GGA-PBE predicts that P2TiV (space group Imm2, no. 44) (biaxial ε∥ = +2.4%, (010) plane) has a distance from phosphorus to the furthest atom in its first coordination sphere of 2.517 Å and a lattice strain perpendicular to the (010) planes of -2.181 %.
r²SCAN gives O8P4Zr7 (space group P-1, no. 2) (+1.5% axial strain in the [010] direction) a distance from phosphorus to the furthest atom in its first coordination sphere of 2.746 Å and an average strain perpendicular to the loading direction of -0.441 %.
rev-vdW-DF2 gives MnPS3 (space group C2/m, no. 12) (-1.5% axial strain in the [010] direction) a distance from phosphorus to the furthest atom in its first coordination sphere of 2.212 Å and an average strain perpendicular to the loading direction of 0.351 %.
GGA-PBEsol gives AsNb4P3 (space group C2, no. 5) (biaxial ε∥ = +2.25%, (010) plane) a distance from phosphorus to the furthest atom in its first coordination sphere of 2.591 Å and a lattice strain perpendicular to the (010) planes of -1.947 %.
GGA-PBE predicts that AlGa2InP4 (space group Cm, no. 8) (biaxial ε∥ = +2%, (010) plane) has a distance from phosphorus to the furthest atom in its first coordination sphere of 2.597 Å and a lattice strain perpendicular to the (010) planes of -1.033 %.
r²SCAN gives Th2P2SeS (space group P21/m) (at 4 GPa) a distance from phosphorus to the furthest atom in its first coordination sphere of 3.171 Å and a ΔV/V of -3.808 %.
GGA-PBE predicts that Al3InP4 (space group Amm2, no. 38) (+2.25% axial strain in the [100] direction) has a distance from phosphorus to the furthest atom in its first coordination sphere of 2.541 Å and an average strain perpendicular to the loading direction of -0.581 %.
GGA-PBEsol gives ClMn2P (space group Cm, no. 8) (biaxial ε∥ = +2.4%, (001) plane) a distance from phosphorus to the furthest atom in its first coordination sphere of 2.314 Å and a lattice strain perpendicular to the (001) planes of -0.328 %.
GGA-PBE gives In5P4As (space group Imm2) (+1.5% uniaxial strain along [010]) a distance from phosphorus to the furthest atom in its first coordination sphere of 2.598 Å and an average strain perpendicular to the loading direction of -0.400 %.
GGA-PBE gives Cl3P3Sr2Zr2 (space group Amm2, no. 38) (P = 2 GPa) a distance from phosphorus to the furthest atom in its first coordination sphere of 2.555 Å and a ΔV/V of -6.026 %.
GGA-PBEsol predicts that Al2Ga2PSb3 (space group Amm2, no. 38) (P = 0.5 GPa) has a distance from phosphorus to the furthest atom in its first coordination sphere of 2.479 Å and a ΔV/V of -0.828 %.
GGA-PBEsol gives AsGa4P2Sb (space group Cm, no. 8) (biaxial ε∥ = +1.2%, (001) plane) a distance from phosphorus to the furthest atom in its first coordination sphere of 2.445 Å and a lattice strain perpendicular to the (001) planes of -0.872 %.